Simulation summary

1. the gas-phase reaction Mo(CH2CHCHCH2)3 → Mo(CH2CHCHCH2)2 + CH2CHCHCH2: a collision-limit estimate on PBE0-D3(BJ) with Lindemann falloff (remark: not checked against measurements; a ground state's spin is unsure; the products need a change of spin) lg(k_upper / s⁻¹) at 300 °C, 100 Pa of N2 5.9
2. InGaZnO4 with an amorphous structure, O atom (bonded to 2 In and 2 Ga at 1.84 to 2.33 Å), quenched sample no. 6, free of defects: r2SCAN with semicore states (remark: such values missed their lab check; a learned potential made the glass) C_Q(¹⁷O) -3.47 MHz
3. polar orthorhombic (Pca21) ZrO2 with Zn on 3.12% of the cation sites and compensating vacancies on 1.56% of the O sites, stress-free, one quasi-random Zr31ZnO63 cell: r2SCAN+rVV10 (remark: not checked against measurements) a-axis lattice constant 5.264 Å, lattice parameter b 5.058 Å, unit-cell dimension along the c axis 5.095 Å
4. gas-phase reaction Al(acac)3 + NH3 → Al(NH2)(acac)2 + Hacac, acac: acetylacetonato: PBE0-D3(BJ)//ωB97M-V (remark: not checked against measurements; the barrier from the reactants' complex may be much higher) enthalpy of activation at 298 K (one step, relative to separated reactants) 126.2 kJ/mol
5. EtSH adsorbed on hydroxylated bixbyite In2O3(111), with 3.4 bridging OH per nm², not dissociated, surface concentration 0.56E14 cm-2: HSE06-D3//r2SCAN+rVV10 (remark: not checked against measurements; at best metastable, as a reacted form is lower in r2SCAN+rVV10) E_slab+ads − E_slab − E_ads,free -0.87 eV
6. amorphous In-Ga-Zn oxide (In:Ga:Zn = 1:2:1), O atom (bonded to 1 In and 3 Zn; 3.04 Å from the defect) at an O vacancy holding one H (charge -1; as H on metal; the missing O was bonded to 1 In, 2 Ga and 1 Zn; nearest metals Ga at 1.6 Å, In at 1.8 Å, Ga at 2.1 Å, Zn at 2.6 Å and Zn at 3.6 Å): LAK on r2SCAN geometries (remark: such values missed their lab check; a learned potential made the glass; metals trap two of the electrons, and in HSE06 such forms are almost never as stable as charge +1; the sign means little, as η is near 1) C_Q(¹⁷O) 1.69 MHz
7. α-Al2O3 [R-3c], F on O's site next to a vacancy of Al, charge 0, spin 1, about C1 symmetry, nucleus: F with 3 Al at 1.85 to 2.06 Å, part of the defect, 3.1 Å from the atom with the most spin: r2SCAN on HSE06 geometries (remark: in a test radical the isotropic part was over 25% off the all-electron value) ¹⁹F isotropic hyperfine interaction A_iso -1.37 MHz, ¹⁹F dipolar hyperfine coupling T (A∥ = A_iso + 2T) 2.78 MHz
8. tetragonal (P42/nmc) ZrO2 with uncompensated O vacancies on 3.12% of the O sites, pseudomorphic to the polar phase's (001) plane biaxially strained by 0%, adopting its own minimum-energy orientation, Zr32O62 cell: LDA (remark: not checked against measurements) average high-frequency dielectric constant ε∞ 6.16
9. Cu [Fm-3m], Mg-S pair (Mg on Cu's site and S on Cu's site), periodic simulation cell of 108 sites: RPBE on rescaled r2SCAN geometries (remark: the same calculation in r2SCAN missed its lab check on indium's pairs in Cu and Ag) maximum binding energy among the configurations examined (attraction positive) 0.182 eV
10. pristine Ru(0001), Si atom (bonded to N and 3 C; one of 2 alike) of intact adsorbed SiMe3(NHSiMe3), adsorbed at a surface density of 0.99 × 10¹⁴ per cm²: r2SCAN ΔSCF on r2SCAN+rVV10 geometries (remark: its lab check passed, but had no case like this; at best metastable, as a reacted form is lower) Si 2p3/2 binding energy (referenced to the Fermi level, calibrated to one measured line) 100.56 eV
11. Ca/Zr co-doped rocksalt GaN with 4.17% Ca and 4.17% Zr on the cation sites, zero external stress, random alloy modelled by one Ga44Ca2Zr2N48 SQS: HSE06 on r2SCAN+rVV10 geometries (remark: not checked against measurements) E_VBM − E_VBM(wurtzite), aligned at the anions 0.22 eV, conduction band minimum relative to that of the wurtzite phase, anion-aligned -1.02 eV
12. one P atom filling a single Ir vacancy 0.6 Å beneath the Si-terminated (011) facet of IrSi, P relaxes to an off-site position, axes chosen so that b < a < c: rev-vdW-DF2 (remark: this method missed its lab check on pure metals; reference state: a whole plane shifted sideways, so it may depend on the slab's size) segregation energy ΔE_seg referenced to a like site 3.5 Å beneath the surface (negative values favour this site) -0.98 eV